Calculations on Na2LiCdF6 in P21/c with hybrid DFT (HSE06) yield a largest unsigned sphere-projected magnetic moment among cadmium sites of 0.23 Bohr magnetons and a largest unsigned sphere-projected magnetic moment among fluorine sites of 0.21 Bohr magnetons.
Calculations on Ca2Pd5Sb2 in P4/mmm with DFT (r2SCAN) yield an EFG V_zz (Sb) of 19.5 ×10²¹ V/m², a (V_xx − V_yy)/V_zz at the Sb site of 0.00, a magnitude of C_Q(Sb) of 256 MHz and a frequency of the uppermost Sb NQR line of 76.9 MHz.